According to DFT (r2SCAN), Ba2Ni3CuSi2 in P3m1, no. 156 has a principal EFG component Vzz at the Cu site of 7.54 ×10²¹ V/m², a Cu-site field-gradient asymmetry parameter of 0.00, a magnitude of CQ(Cu) of 40.1 MHz and a highest NQR transition frequency for Cu of 20.1 MHz.
According to r2SCAN+rVV10, C18H14ClP in P-1 has a principal EFG component Vzz at the P site of -12.8 ×10²¹ V/m², a P-site field-gradient asymmetry parameter of 0.08, a principal EFG component Vzz at the Cl site of 34.1 ×10²¹ V/m², a Cl-site field-gradient asymmetry parameter of 0.12, a magnitude of CQ(Cl) of 67.3 MHz and a highest NQR transition frequency for Cl of 33.7 MHz.
According to DFT (r2SCAN), Ba2Rh5Ga4 in Fmmm has a principal EFG component Vzz at the Ba site of 12.6 ×10²¹ V/m², a Ba-site field-gradient asymmetry parameter of 0.73, a magnitude of CQ(Ba) of 72.1 MHz, a highest NQR transition frequency for Ba of 39.1 MHz, a principal EFG component Vzz at the Ga site of -8.88 ×10²¹ V/m² and a Ga-site field-gradient asymmetry parameter of 0.71.
According to DFT (r2SCAN), V2Rh3Pd3 in Pmmm, no. 47 has a principal EFG component Vzz at the V site of -0.76 ×10²¹ V/m², a V-site field-gradient asymmetry parameter of 0.96, a magnitude of CQ(V) of 0.954 MHz and a highest NQR transition frequency for V of 0.184 MHz.